First-principles data

According to r²SCAN+U, Li2Zn6FeAlO8(CO3)2 (space group Pc) has a total magnetic moment per atom of 0.00 μB/atom.
At the r²SCAN+U level, Li6Ni3Fe5CrO15 (space group C2/c) shows a total magnetic moment per atom of 0.00 μB/atom.
At the HSE06 fit to orders, Monte Carlo level, BaTmFe2O5 (space group Pmma) (couplings: orders-hse06, transition: Néel, kelvin: 300) (remark: classical, and 581 K with the quantum factor) shows a T_N from exchange constants fitted to HSE06 energies of spin configurations of 404 K.
According to r2SCAN, LAO (space group I-4) has a mass density of 5.01 g/cm³ and a cohesive energy of 6.59 eV per atom. In the lab, LaAlO3 (perovskite, R-3c) shows a density of 6.532 g/cm³ (from unit-cell volume).
At the r2SCAN level, Li2IrSe6 (space group P2_1/c) (no spin) shows a formation energy per atom of -0.61 eV per atom.
At the r2SCAN level, PtGaSi (space group P4/nmm) shows a total magnetic moment per atom of 0.00 μB/atom.
According to r²SCAN+U, the (100) facet of Mg9V16O25 (space group C2/m) has an ionisation energy of 2.04 eV.
At the r²SCAN+U level, LaV3O6 (space group P21/c) shows an E_compound − E_competing phases of 31 meV/atom.
According to r2SCAN, Y3Fe4B4H2 (space group I4/mmm) has a total magnetic moment per atom of 0.00 μB/atom.
At the r2SCAN level, Cu2Ga2O5 (space group Pna21) shows a total magnetic moment per atom of 0.00 μB/atom.
At the r2SCAN level, the (11-20) surface of V2Cr2GaAl (space group P3m1) shows a surface energy per unit area of 2.08 J/m².
At the r2SCAN level, the (013) facet of Mn2Cu (space group Immm) shows a surface energy per unit area of 1.68 J/m².